{"compound": "nitrogen vacancy near the Si3N4/Si(111) interface", "system": "0.8 Å into the amorphous Si3N4 from interface 1, at a site bonded to 3 Si", "method": "HSE06", "remark": "one site in one model", "total spin magnetisation in charge state +1 [Bohr magnetons]": 0.00, "nearest Si–Si spacing across the vacancy for q = +1 [Å]": 2.47}
{"compound": "Ge dangling bond (backed by two Ge and one Si) with added SH near the interface of SiO2 on relaxed Si0.25Ge0.75(001)", "system": "0.5 Å into the Si0.25Ge0.75 from interface 2", "method": "HSE06", "remark": "one site in one model; the passivant also bonds to other atoms; its depth differs with its charge", "total spin magnetisation in charge state +2 [Bohr magnetons]": 0.00}
{"compound": "Nb on Mo's site beside Cl on S's site in free-standing monolayer 2H-MoS2", "method": "HSE06", "remark": "such sites, shapes and spins missed their lab check", "μ_spin, net, at charge +1 [Bohr magnetons]": 1, "d_min(Nb–S) in charge state +1 [Å]": 2.41, "Bader partial charge on the Nb atom, cell charge +1 [e]": 1.73, "d_min(Cl–Mo) in charge state +1 [Å]": 2.46, "Bader partial charge on the Cl atom, cell charge +1 [e]": -0.54, "μ_spin, net, at charge 0 [Bohr magnetons]": 0.0}
{"compound": "free-standing 1H-MoS2 monolayer with one top-face S monovacancy and a single F atom on the sheet", "system": "where it lands from above", "method": "RPBE-D3(0) on r²SCAN+rVV10 geometries", "total magnetic moment [Bohr magnetons]": 1}
{"compound": "near-interfacial C_i defect in the Al2O3-on-4H-SiC(0001) structure", "system": "4.4 Å into the 4H-SiC from interface 1, the Si face, (0001), of 4H-SiC against Al2O3, bonded to 1 C + 2 Si at charge +2, bonded to 1 C + 3 Si at charge -2", "method": "HSE06", "remark": "one site in one model", "total spin magnetisation in charge state +2 [Bohr magnetons]": 0.00, "distance from the C atom to its nearest bonded neighbour, C, charge state +2 [Å]": 1.257, "intrinsic atomic orbital charge, C atom, q = +2 [e]": -0.28}
{"compound": "interstitial H near the interface of amorphous La2O3 on amorphous SiO2", "system": "3.0 Å into the amorphous La2O3 from interface 2, bonded to 1 La + 1 O at charge +1, bonded to 3 La at charge -1", "method": "HSE06", "remark": "one site in one model; the H stays a proton, with its electrons on the stack's own atoms", "total spin magnetisation in charge state 0 [Bohr magnetons]": 1, "nearest-neighbor distance of the H atom, to O, charge state 0 [Å]": 0.991, "intrinsic atomic orbital charge, H atom, q = 0 [e]": 0.30, "largest Hirshfeld atomic magnetic moment, on La, in charge state 0 [Bohr magnetons]": 0.26}
{"compound": "O vacancy near the GeO2-on-Ge(001) interface after N addition to the defect", "system": "0.4 Å into the amorphous GeO2 from interface 1", "method": "HSE06", "remark": "one site in one model", "total spin magnetisation in charge state 0 [Bohr magnetons]": 1, "nearest-neighbor distance of the N atom, to Ge, charge state 0 [Å]": 1.765, "intrinsic atomic orbital charge, N atom, q = 0 [e]": -0.84, "largest Hirshfeld atomic magnetic moment, on N, in charge state 0 [Bohr magnetons]": 0.46}
{"compound": "W on Si's site near the interface of SiO2 on Si(001) (model 3)", "system": "1.4 Å into the amorphous SiO2 from interface 2, at a site bonded to 4 O", "method": "HSE06", "remark": "one site in one model", "total spin magnetisation in charge state +1 [Bohr magnetons]": 1, "nearest-neighbor distance of the W atom, to O, charge state +1 [Å]": 1.809, "intrinsic atomic orbital charge, W atom, q = +1 [e]": 1.86, "largest Hirshfeld atomic magnetic moment, on W, in charge state +1 [Bohr magnetons]": 0.74}
{"compound": "interstitial H near the interface of SiO2 on Si0.5Ge0.5(001) strained to Si", "system": "5.4 Å into the amorphous SiO2 from interface 1, bonded to 1 O at charge +1, bonded to 1 Si at charge -1", "method": "HSE06", "remark": "one site in one model; its depth differs with its charge", "total spin magnetisation in charge state -1 [Bohr magnetons]": 0.00, "nearest-neighbor distance of the H atom, to Si, charge state -1 [Å]": 1.510, "intrinsic atomic orbital charge, H atom, q = -1 [e]": -0.27}
{"compound": "O vacancy with 2 N in place of 2 O beside it near the interface of Al2O3 on Al0.25Ga0.75N(0001)", "system": "0.8 Å into the amorphous Al2O3 from interface 1, the Ga face, (0001), of Al0.25Ga0.75N against Al2O3", "method": "HSE06", "remark": "one site in one model", "total spin magnetisation in charge state +3 [Bohr magnetons]": 1, "largest Hirshfeld atomic magnetic moment, on N, in charge state +3 [Bohr magnetons]": 0.40}
{"compound": "C_O with added H near the a-HfO2/a-InGaZn4O7 interface", "system": "6.2 Å into the amorphous InGaZn4O7 from interface 1", "method": "HSE06", "remark": "one site in one model", "total spin magnetisation in charge state +5 [Bohr magnetons]": 0.00}
{"compound": "one N atom on free-standing monolayer h-BN with a 21.8° tilt boundary of pentagons and heptagons, with B-B bonds", "system": "the relaxed defect's two sides differ, and one is called the upper, where it lands from above", "method": "RPBE-D3(0) on r²SCAN+rVV10 geometries", "total magnetic moment [Bohr magnetons]": 1}
{"compound": "near-interface interstitial H atom in the pseudomorphic In0.5Ga0.5P-on-GaAs(001) stack", "system": "5.3 Å into the In0.5Ga0.5P from interface 1, bonded to 1 P at charge +1, bonded to 1 Ga at charge -1", "method": "HSE06", "remark": "one site in one model; its depth differs with its charge", "total spin magnetisation in charge state -1 [Bohr magnetons]": 0.00, "nearest-neighbor distance of the H atom, to Ga, charge state -1 [Å]": 1.707, "intrinsic atomic orbital charge, H atom, q = -1 [e]": -0.21}
{"compound": "N vacancy near the interface of SiO2 on Si3N4 (model 2)", "system": "6.3 Å into the amorphous Si3N4 from interface 2, at a site bonded to 3 Si", "method": "HSE06", "remark": "one site in one model; its rebonding leaves an atom further out short of a bond", "total spin magnetisation in charge state +3 [Bohr magnetons]": 0.00, "nearest Si–Si spacing across the vacancy for q = +3 [Å]": 2.98}
{"compound": "V_Si near the Al2O3/Si(001) interface", "system": "0.2 Å into the Si from interface 1, the upper (001) face of Si against Al2O3, at a site bonded to 2 O + 2 Si", "method": "HSE06", "remark": "one site in one model; the carrier is trapped on other atoms nearby; its rebonding leaves an atom further out short of a bond", "total spin magnetisation in charge state -2 [Bohr magnetons]": 0.00, "nearest O–O spacing across the vacancy for q = -2 [Å]": 2.39}
{"compound": "H interstitial near the amorphous HfO2/amorphous SiO2 interface", "system": "4.0 Å into the amorphous HfO2 from interface 1, bonded to 1 O at charge +2, bonded to 3 Hf at charge -1", "method": "HSE06", "remark": "one site in one model", "total spin magnetisation in charge state +1 [Bohr magnetons]": 0.00, "nearest-neighbor distance of the H atom, to O, charge state +1 [Å]": 0.967, "intrinsic atomic orbital charge, H atom, q = +1 [e]": 0.38}
{"compound": "interstitial hydrogen near the interfaces of SiO2 with the two polar faces of GaN", "system": "1.5 Å into the amorphous SiO2 from interface 1, the Ga face, (0001), of GaN against SiO2, bonded to 1 O at charge +1, bonded to 1 Ga at charge -1", "method": "HSE06", "remark": "one site in one model", "total spin magnetisation in charge state -1 [Bohr magnetons]": 0.00, "nearest-neighbor distance of the H atom, to Ga, charge state -1 [Å]": 1.542, "intrinsic atomic orbital charge, H atom, q = -1 [e]": -0.12}
{"compound": "a Si vacancy near the interface of HfO2/SiO2 on Si0.5Ge0.5(001) strained to Si", "system": "7.4 Å into the Si0.5Ge0.5 from interface 1, the upper (001) face of Si0.5Ge0.5 against SiO2, at a site bonded to 4 Si", "method": "HSE06", "remark": "one site in one model", "total spin magnetisation in charge state 0 [Bohr magnetons]": 0.00, "nearest Si–Si spacing across the vacancy for q = 0 [Å]": 2.82}
{"compound": "S on O's site near the interface of amorphous HfO2 on monolayer MoS2", "system": "5.5 Å into the amorphous HfO2 from interface 2, at a site bonded to 3 Hf", "method": "HSE06+D3(BJ)", "remark": "one site in one model; its depth differs with its charge", "total spin magnetisation in charge state +4 [Bohr magnetons]": 0.00, "nearest-neighbor distance of the S atom, to O, charge state +4 [Å]": 1.589, "intrinsic atomic orbital charge, S atom, q = +4 [e]": 0.95}
{"compound": "one H atom on free-standing single-layer 1H-WSe2 with an opposite-face Se divacancy of minimal separation", "system": "where it lands", "method": "RPBE-D3(0) on r²SCAN+rVV10 geometries", "total magnetic moment [Bohr magnetons]": 1}
{"compound": "silicon vacancy near the interface of SiO2 with the two polar faces of 4H-SiC in model 3", "system": "3.2 Å into the 4H-SiC from interface 1, the Si face, (0001), of 4H-SiC against SiO2, at a site bonded to 4 C", "method": "HSE06", "remark": "one site in one model; the defect moves or rebonds away from this site; a broken-symmetry spin state", "total spin magnetisation in charge state 0 [Bohr magnetons]": 0.00, "nearest C–C spacing across the vacancy for q = 0 [Å]": 1.55, "largest Hirshfeld atomic magnetic moment, on C, in charge state 0 [Bohr magnetons]": -0.47}
{"compound": "selenium vacancy with an added fluorine atom near the interface of amorphous Al2O3 on monolayer WSe2", "system": "1.6 Å into the monolayer WSe2 from interface 1", "method": "HSE06+D3(BJ)", "remark": "one site in one model", "total spin magnetisation in charge state +1 [Bohr magnetons]": 0.00, "nearest-neighbor distance of the F atom, to W, charge state +1 [Å]": 2.227, "intrinsic atomic orbital charge, F atom, q = +1 [e]": -0.49}
{"compound": "Hf_Pt in free-standing monolayer 1T-PtSe2", "method": "HSE06", "remark": "such sites, shapes and spins missed their lab check", "μ_spin, net, at charge +1 [Bohr magnetons]": 1, "d_min(Hf–Se) in charge state +1 [Å]": 2.62, "Bader partial charge on the Hf atom, cell charge +1 [e]": 2.12, "μ_spin, net, at charge 0 [Bohr magnetons]": 0.0, "d_min(Hf–Se) in charge state 0 [Å]": 2.62, "Bader partial charge on the Hf atom, cell charge 0 [e]": 2.15}
{"compound": "gallium vacancy near the interface of Al2SiO5 with the (0001) surface of GaN", "system": "1.5 Å into the GaN from interface 2, the N face, (000-1), of GaN against Al2SiO5, at a site bonded to 4 N", "method": "HSE06", "remark": "one site in one model", "total spin magnetisation in charge state -3 [Bohr magnetons]": 0.00, "nearest N–N spacing across the vacancy for q = -3 [Å]": 3.33}
{"compound": "Zn on Si's site near the interface of pseudomorphic Si0.75Ge0.25 on Si(001)", "system": "2.0 Å into the Si from interface 1, at a site bonded to 4 Si", "method": "HSE06", "remark": "one site in one model", "total spin magnetisation in charge state -1 [Bohr magnetons]": 1, "nearest-neighbor distance of the Zn atom, to Si, charge state -1 [Å]": 2.350, "intrinsic atomic orbital charge, Zn atom, q = -1 [e]": 1.23, "largest Hirshfeld atomic magnetic moment, on Si, in charge state -1 [Bohr magnetons]": 0.22}
{"compound": "C_Si–H complex near the Si(001)/HfO2 interface", "system": "3.2 Å into the Si from interface 1, the upper (001) face of Si against HfO2", "method": "HSE06", "remark": "one site in one model; the passivant doesn't stay bonded at the defect; its depth differs with its charge", "total spin magnetisation in charge state +1 [Bohr magnetons]": 0.00}
{"compound": "one B atom on freestanding h-BN monolayer with a 6-atom vacancy cluster (one hexagon)", "system": "where it lands", "method": "RPBE-D3(0) on r²SCAN+rVV10 geometries", "total magnetic moment [Bohr magnetons]": 1}
{"compound": "O vacancy with added H and F near the interface of SiO2 on Si0.75Ge0.25(001) strained to Si", "system": "0.3 Å into the Si0.75Ge0.25 from interface 1", "method": "HSE06", "remark": "one site in one model", "total spin magnetisation in charge state +1 [Bohr magnetons]": 1, "largest Hirshfeld atomic magnetic moment, on Ge, in charge state +1 [Bohr magnetons]": 0.35}
{"compound": "gallium on the silicon site near the Si4O5N2/silicon(001) interface", "system": "1.6 Å into the amorphous Si4O5N2 from interface 2, at a site bonded to 1 N + 3 O", "method": "HSE06", "remark": "one site in one model", "total spin magnetisation in charge state -1 [Bohr magnetons]": 0.00, "nearest-neighbor distance of the Ga atom, to O, charge state -1 [Å]": 1.789, "intrinsic atomic orbital charge, Ga atom, q = -1 [e]": 1.12}
{"compound": "interstitial H near the Ge(001)/Al2O3 interface", "system": "7.0 Å into the Ge from interface 2, the lower (001) face of Ge against Al2O3, bonded to 2 Ge at charge +1, bonded to 1 Ge at charge -1", "method": "HSE06", "remark": "one site in one model", "total spin magnetisation in charge state +1 [Bohr magnetons]": 0.00, "nearest-neighbor distance of the H atom, to Ge, charge state +1 [Å]": 1.651, "intrinsic atomic orbital charge, H atom, q = +1 [e]": -0.10}
{"compound": "C_Se–V_Se complex with the vacancy across the layer in free-standing monolayer 2H-MoSe2", "method": "HSE06", "remark": "such sites, shapes and spins missed their lab check", "μ_spin, net, at charge -1 [Bohr magnetons]": 1, "d_min(C–Mo) in charge state -1 [Å]": 1.96, "Bader partial charge on the C atom, cell charge -1 [e]": -1.19, "μ_spin, net, at charge -2 [Bohr magnetons]": 2, "d_min(C–Mo) in charge state -2 [Å]": 1.97, "Bader partial charge on the C atom, cell charge -2 [e]": -1.19}
{"compound": "N on O's site near the interface of amorphous HfO2 on amorphous In3GaZn2O8", "system": "0.5 Å into the amorphous HfO2 from interface 1, at a site bonded to 2 Hf + 1 In + 1 Zn", "method": "HSE06", "remark": "one site in one model", "total spin magnetisation in charge state +2 [Bohr magnetons]": 1, "nearest-neighbor distance of the N atom, to O, charge state +2 [Å]": 1.336, "intrinsic atomic orbital charge, N atom, q = +2 [e]": -0.48, "largest Hirshfeld atomic magnetic moment, on N, in charge state +2 [Bohr magnetons]": 0.49}